PBE run on wittichenite (Cu₃BiS₃), I incorporated on the S sublattice (I_S) (site 2 of 3), sublattice concentration 1/12 finished: calculated highest occupied to lowest unoccupied eigenvalue gap = 0.000 eV